DFT results

According to transition-state theory on ωB97M-V//r2SCAN+rVV10, the reaction Mo(cht)(CO)3 → Mo(cht)(CO)2* + CO (Mo(cht)(CO)3 = tricarbonyl(cycloheptatriene)molybdenum) at a full inhibitor layer of acetic acid (bound by AcOH + OH* → C2H3O2* + H2O; 3.4 per nm²), less one molecule per cell, on a-SiO2 slab with 4.1 surface OH per nm² (A = 1.45 nm², P = 10 Pa) (remark: not checked against measurements; from a constrained structure, not a true saddle; one patch of a glass that a learned potential made; the slab has a lower form; with estimated vibrations) has a log10 of the net rate per site in s⁻¹, ignoring competing reactions (150 °C) of -17.8, a log10 of the net rate per site in s⁻¹, ignoring competing reactions (250 °C) of -14.6 and a log10 of the net rate per site in s⁻¹, ignoring competing reactions (350 °C) of -12.5.